DFT (PBEsol) predicts that Mg$_{2}$SnSiN$_{4}$ [I$\bar{4}$2m] (at 10 GPa) (remark: without LO-TO splitting) has a top zone-centre optical mode of 837 cm-1.

r²SCAN+rVV10 predicts that cobalt metaphosphate (CoP$_{2}$O$_{6}$) [P$\bar{3}$1m] (remark: not the ground state; doubtful) has a direction-averaged hole mass m$_{h}$ (harmonic mean) of 6.419 m₀.

DFT (PBEsol) gives Hf2CoCu [Fm-3m] an average volume per atom of 15.7 A^3/atom.

DFT (PBEsol) predicts that BaGeN [R-3m] has a ρλ figure of merit for c-axis transport of 18.38 10⁻¹⁶ Ω m².

r2SCAN meta-GGA gives Zr$_{2}$PdSi$_{2}$ [Immm] a λ$_{e}$-ph of 0.308 and an electron MFP at 300 K of 6.946 nm.

DFT (PBEsol) gives La$_{6}$AsP$_{3}$Se$_{2}$ [C2] a mean density of states in a window of roughly ±0.4 eV centred on E$_{F}$ of 0.339 states/eV per atom.

HSE06 hybrid DFT gives D03 triiron aluminide (+3.6% biaxial strain in the (111) plane) a calculated energy gap of 0.00 eV. Experiment gives unstrained Fe3Al (Fm-3m) a band gap of 0 eV (metallic, no gap).

rMS-RPBEl predicts that PtRh$_{2}$ [I4/mmm] (remark: doubtful: it includes the strain energy of another functional's geometry) has an E$_{f}$ of -0.02 eV atom⁻¹.

rev-vdW-DF2 predicts that InS [R-3m] has a wavenumber of the lowest-lying optical phonon at the Brillouin zone centre (negative if imaginary) of 45.35 cm-1.

G0W0+BSE gives SnSiO$_{4}$ [Cmmm] (-4.5% biaxial strain in the (001) plane) an index of refraction at 589 nm (excitons included) of 1.866.

r²SCAN+D3(BJ) gives InSeF [C2/m] an average volume per atom of 21.3 A^3/atom.

WC predicts that TiAg$_{2}$Al$_{3}$ [Pm] has a mean density of states in a window of roughly ±0.2 eV centred on E$_{F}$ of 0.391 states/eV per atom.

DFT (PBEsol) predicts that LaScIn$_{2}$O$_{6}$ [R$\bar{3}$] (-1.6% uniaxial strain along [11-20]) has a strain energy of 2.060 meV atom⁻¹ and a uniaxial stress (tension positive) of -2.726 GPa.

TASK gives CaGa2O4 [Cmcm] a calculated energy gap of 4.30 eV.

DFT (PBEsol) gives Mn$_{2}$FeGe [F$\bar{4}$3m] (remark: doubtful) a Θ$_{D}$ (elastic) of 549.8 K.

vdW-DF2 gives Zn$_{6}$ZrO$_{8}$ [Fm$\bar{3}$m] an E$_{f}$ of -1.85 eV atom⁻¹.